ReMoS2Te2 (Cm), +3.6% [001]/[010] shear strain
functional: rVV10
mean density of states in a window of roughly ±0.4 eV centred on E_F: 0.306 states/eV per atom
E_strain: 5.057 meV/atom
shear component of the stress tensor: 1.999 GPa

PdO2F2 (P-1), under 0.5 GPa
functional: GW (G₀W₀@r²SCAN)
computed E_g (direct): 2.655 eV

Ti7Mo intermetallic (P4/mmm)
functional: SevenNet-0 (machine-learned potential)
remark: doubtful: it relaxed to a cell whose proportions differ from the given one's by over 8%
wavenumber of the lowest-lying optical phonon at the Brillouin zone centre (negative if imaginary): 56.22 cm-1

magnesium potassium aluminum telluride (Mg2KAlTe4) (I-42m)
functional: optPBE-vdW
volume: 35.1 Å³/atom

CaLaGeSn (Amm2)
functional: HSE06
bulk modulus: 55 GPa

PtSSe (I212121)
functional: r²SCAN
theoretical density: 8.018 g cm⁻³
mean distance to the closest neighbouring atom: 2.328 Å
length of lattice vector a: 5.018 Å
b-axis lattice constant: 5.463 Å
lattice constant c: 9.252 Å
average Pt-site bond length (4 nearest neighbors): 2.347 Å

copper manganese iodide (Cu2MnI4) (Fmm2)
functional: MACE-MPA-0+D3(BJ) (machine-learned potential)
elastic Debye temperature θ_D: 147.9 K

Cs3K3H4F2 (C2)
functional: r²SCAN
volume: 25.9 Å³/atom

MgNi8 intermetallic (I4/mmm), spin polarisation off
functional: r²SCAN
mean density of states in a window of roughly ±0.4 eV centred on E_F: 1.832 states/eV per atom

AgSeO2F (P21/m)
functional: PBEsol
remark: doubtful
m_h* (harmonic average over directions): 4.657 m_e

MgTi3Ru4 intermetallic (R-3m), +2% biaxial strain parallel to (0001), zero out-of-plane strain
functional: SCAN+rVV10
mean density of states in a window of roughly ±0.2 eV centred on E_F: 0.690 states/eV per atom

Rb2SbSeCl5 (I4mm), +2.25% [110]/[001] shear strain
functional: PET-OMAD-S+D3(BJ) (machine-learned potential)
E_strain: 0.581 meV/atom
shear component of the stress tensor: 0.291 GPa

Fe7Mn3 (P3m1), +2.25% shear strain between [0001] and [11-20]
functional: r²SCAN
mean distance to the closest neighbouring atom: 2.368 Å
shortest Mn–neighbor distance in the first coordination shell: 2.374 Å
longest Mn–X distance (X = first-shell neighbor): 2.496 Å

CuSc2GeO5 (P3m1)
functional: revTPSS
remark: doubtful: it includes the strain energy of another functional's geometry
ΔH_f: -2.09 eV per atom

magnesium lead zinc sulfide (Mg2PbZnS4) (P3m1)
functional: MACE-MPA-0 (machine-learned potential)
remark: without LO-TO splitting
highest-frequency Γ mode without LO–TO splitting: 345 cm-1

Co3Pd5 intermetallic (P4/mmm), -3% biaxial strain parallel to (001)
functional: LDA
remark: doubtful
E_strain: 22.54 meV/atom